formula & space group & system & theory & calculated E_gap [eV] \\
\hline
GaNCl & C2/m & - & LDA & 2.0 \\
Br5Lu2 & #11 & +3% uniaxial strain along [010] & HSE06+D3(BJ) & 0.0 \\
CsPdC2N2Br & I4/mmm & - & GLLB-SC & 2.4 \\
Al2Ga3Zr3 & #47 & - & optB86b-vdW & 0.0 \\
InLi4Sc3Te8 & #12 & - & HSE06 & 0.5 \\
AlBiFe2O6 & #123 & - & HSEsol & 0.0 \\
Na2AlGaS4 & C2 & - & HSE06 & 4.0 \\
RhPt8 & I4/mmm & +0.75% uniaxial strain along [001] & HSE06 & 0.0 \\
MoNi3 & #59 & +2.4% biaxial strain in the (001) plane, other dimensions held & HSEsol & 0.0 \\
GaSe2Te2TlZn & #5 & - & HSE03 & 0.8 \\
AgCdS2Tl & #13 & - & HSE06 & 2.2 \\
Rb2S4Sn2Sr & #12 & -1% biaxial strain in the (001) plane & GW (G₀W₀@HSE06) & 1.9 \\
ordered GaTe0.25Se0.75 & #6 & - & r2SCAN+D3(BJ) & 1.2 \\
lead metasilicate (PbSiO3) & #59 & on the lattice of PbCO3 & rev-vdW-DF2 & 3.5 \\
COSe & #160 & - & GLLB-SC & 6.4 \\
ZrSn2S4Se2 & C2/m & - & GLLB-SC & 1.2 \\